Calculated properties

We ran harmonic transition-state theory on rev-vdW-DF2 on the reaction CHCCHCHCO* → CCHCHCO* + CH* on Mo(110) (remark: this method missed its lab check on barriers) and found that its base-10 logarithm of the forward reaction rate constant in s⁻¹ at 200 °C is 5.0, its base-10 logarithm of the forward reaction rate constant in s⁻¹ at 300 °C is 6.4, its base-10 logarithm of the forward reaction rate constant in s⁻¹ at 400 °C is 7.5 and its log10(k_rev/s⁻¹) at 300 °C, per site at unit coverages is 4.3.
When the F-transfer step from adsorbed SiF(CH3)2 to the Ru(0001) surface, SiF(CH3)2* → Si(CH3)2* + F* is calculated with harmonic transition-state theory on r2SCAN+rVV10//rev-vdW-DF2 (remark: the same calculation in rev-vdW-DF2 missed its lab check on barriers), the base-10 logarithm of the forward reaction rate constant in s⁻¹ at 200 °C is 3.6, the base-10 logarithm of the forward reaction rate constant in s⁻¹ at 300 °C is 5.3, the base-10 logarithm of the forward reaction rate constant in s⁻¹ at 400 °C is 6.4 and the log10(k_rev/s⁻¹) at 300 °C, per site at unit coverages is 9.8.